{"formula": "As29Ge28Se20Te23 glass", "xc": "r2SCAN+rVV10", "remark": "a learned potential made the glass", "harmonic lattice specific heat CV at 100 K [J/(g K)]": 0.202, "harmonic lattice specific heat CV at 150 K [J/(g K)]": 0.240, "harmonic lattice specific heat CV at 200 K [J/(g K)]": 0.258, "harmonic lattice specific heat CV at 250 K [J/(g K)]": 0.267, "harmonic lattice specific heat CV at 300 K [J/(g K)]": 0.273, "harmonic lattice specific heat CV at 400 K [J/(g K)]": 0.278}
{"formula": "Ga11Ge31Se58 glass", "xc": "r2SCAN+rVV10", "remark": "a learned potential made the glass", "harmonic lattice specific heat CV at 100 K [J/(g K)]": 0.226, "harmonic lattice specific heat CV at 150 K [J/(g K)]": 0.271, "harmonic lattice specific heat CV at 200 K [J/(g K)]": 0.293, "harmonic lattice specific heat CV at 250 K [J/(g K)]": 0.305, "harmonic lattice specific heat CV at 300 K [J/(g K)]": 0.311, "harmonic lattice specific heat CV at 400 K [J/(g K)]": 0.319}
{"formula": "Ta0.5Ti0.42Nb0.08O2.29 glass", "xc": "r2SCAN+rVV10", "remark": "a learned potential made the glass", "harmonic lattice specific heat CV at 500 K [J/(g K)]": 0.465, "harmonic lattice specific heat CV at 600 K [J/(g K)]": 0.483}
{"formula": "non-crystalline B10Co65Fe25", "xc": "r2SCAN", "remark": "a learned potential made the glass; some cells are partly ordered", "harmonic lattice specific heat CV at 100 K [J/(g K)]": 0.231, "harmonic lattice specific heat CV at 150 K [J/(g K)]": 0.319, "harmonic lattice specific heat CV at 200 K [J/(g K)]": 0.368, "harmonic lattice specific heat CV at 250 K [J/(g K)]": 0.397, "harmonic lattice specific heat CV at 300 K [J/(g K)]": 0.416, "harmonic lattice specific heat CV at 400 K [J/(g K)]": 0.436}
{"formula": "In0.47Sn0.3Zr0.23O1.765 glass", "xc": "r2SCAN+rVV10", "remark": "a learned potential made the glass", "harmonic lattice specific heat CV at 500 K [J/(g K)]": 0.448, "harmonic lattice specific heat CV at 600 K [J/(g K)]": 0.462}
{"formula": "La0.54Ti0.46O1.73 glass", "xc": "r2SCAN+rVV10", "remark": "a learned potential made the glass", "harmonic lattice specific heat CV at 100 K [J/(g K)]": 0.190, "harmonic lattice specific heat CV at 150 K [J/(g K)]": 0.280, "harmonic lattice specific heat CV at 200 K [J/(g K)]": 0.346, "harmonic lattice specific heat CV at 250 K [J/(g K)]": 0.394, "harmonic lattice specific heat CV at 300 K [J/(g K)]": 0.428, "harmonic lattice specific heat CV at 400 K [J/(g K)]": 0.470}
{"formula": "In0.7Ge0.3O1.65 glass", "xc": "r2SCAN+rVV10", "remark": "a learned potential made the glass", "harmonic lattice specific heat CV at 500 K [J/(g K)]": 0.460, "harmonic lattice specific heat CV at 600 K [J/(g K)]": 0.475}
{"formula": "Si0.56Ti0.21Ca0.13B0.1O1.82 glass", "xc": "r2SCAN+rVV10", "remark": "a learned potential made the glass", "harmonic lattice specific heat CV at 100 K [J/(g K)]": 0.276, "harmonic lattice specific heat CV at 150 K [J/(g K)]": 0.423, "harmonic lattice specific heat CV at 200 K [J/(g K)]": 0.544, "harmonic lattice specific heat CV at 250 K [J/(g K)]": 0.644, "harmonic lattice specific heat CV at 300 K [J/(g K)]": 0.725, "harmonic lattice specific heat CV at 400 K [J/(g K)]": 0.846}
{"formula": "non-crystalline Al20B25Fe55", "xc": "r2SCAN", "remark": "a learned potential made the glass", "harmonic lattice specific heat CV at 100 K [J/(g K)]": 0.242, "harmonic lattice specific heat CV at 150 K [J/(g K)]": 0.364, "harmonic lattice specific heat CV at 200 K [J/(g K)]": 0.443, "harmonic lattice specific heat CV at 250 K [J/(g K)]": 0.496, "harmonic lattice specific heat CV at 300 K [J/(g K)]": 0.531, "harmonic lattice specific heat CV at 400 K [J/(g K)]": 0.573}
{"formula": "amorphous Sb25Ge21Se54", "xc": "r2SCAN+rVV10", "remark": "a learned potential made the glass", "harmonic lattice specific heat CV at 100 K [J/(g K)]": 0.207, "harmonic lattice specific heat CV at 150 K [J/(g K)]": 0.241, "harmonic lattice specific heat CV at 200 K [J/(g K)]": 0.257, "harmonic lattice specific heat CV at 250 K [J/(g K)]": 0.266, "harmonic lattice specific heat CV at 300 K [J/(g K)]": 0.270, "harmonic lattice specific heat CV at 400 K [J/(g K)]": 0.275}
{"formula": "In0.62Ga0.38O1.5 glass", "xc": "r2SCAN+rVV10", "remark": "a learned potential made the glass", "harmonic lattice specific heat CV at 500 K [J/(g K)]": 0.462, "harmonic lattice specific heat CV at 600 K [J/(g K)]": 0.476}
{"formula": "Ti0.51Al0.31Nb0.18O1.935 glass", "xc": "r2SCAN+rVV10", "remark": "a learned potential made the glass", "harmonic lattice specific heat CV at 500 K [J/(g K)]": 0.786, "harmonic lattice specific heat CV at 600 K [J/(g K)]": 0.820}